Simulation summary

NiZrO3 [R-3] / HSE (remark: doubtful: two programs disagree under PBEsol) / calculated smallest direct gap: 5.125 eV
AuCuNi8Sn2 [P3m1] / PET-OMat-S (machine-learned potential) / energy of formation: -0.01 eV per atom
AgBaSbSr [F-43m], using the BaSrAgBi cell parameters / GGA-PBEsol (remark: doubtful) / calculated smallest direct gap: 0.602 eV
hexagonal diamond elemental silicon [P6_3/mmc], under +2.25% shear between [11-20] and [0001] / GFN1-xTB (tight binding) / hole mass (harmonic mean over directions): 0.374 m_e / energy relative to the unstrained cell: 1.207 meV/atom / shear stress: 0.782 GPa [experiment: unstrained Si (Fd-3m): hole mass 0.54 m_e]
Ag3HfRhTi [P4mm] / GGA-PBEsol / density of states within about 0.2 eV of the Fermi level: 0.584 states/eV per atom / spin polarisation near the Fermi level: 23.09 % / largest spin moment on one atom: 0.304 μB
CH4N2O [P21212], at 1 GPa / rVV10 / lattice constant a: 3.678 Å / lattice constant b: 7.188 Å / lattice constant c: 4.696 Å / density: 1.607 g/cm³ / mean distance to the nearest neighbour: 1.084 Å / shortest distance from O to its first shell of neighbours: 1.271 Å
CrN6TiZr4 [C2/m] / MACE-MPA-0 (machine-learned potential) / energy of formation: -1.36 eV per atom
Sb4Zr3 [I4/mmm] / PET-OMAD-S (machine-learned potential) / lowest optical phonon at the zone centre (negative if imaginary): 70.75 cm⁻¹
Ag2PbSnO4 [P-6m2] / DFT-LDA (remark: doubtful: the gap is so narrow that the bands may be crossed or inverted) / calculated smallest direct gap: 0.326 eV
C6H2F4O2 [P2_1/c], under 1 GPa / r2SCAN+D3(BJ) / mean electron mass: 0.60 electron masses
alpha-niobium(IV) oxide / PET-OMat-S (machine-learned potential) / bulk modulus: 218 GPa [experiment: bulk modulus 235 GPa]
Cr8Hf2TaV [P-4m2] / MACE-MPA-0 (machine-learned potential) (remark: without LO-TO splitting) / top optical phonon: 289 cm⁻¹
MoPd7 [I4/mmm], -0.75% biaxial strain in the (100) plane / GGA-PBEsol / volume: 14.5 Å³ per atom
NiO6Pb2Pt [R3] / r²SCAN / net moment: 0.20 μB per atom
C2H4N2NiS4 [P2_1/c] / HSE / calculated band gap: 3.18 eV
Al2LaO6Y [Imm2], under 9 GPa / GGA-PBEsol / volume: 10.1 Å³ per atom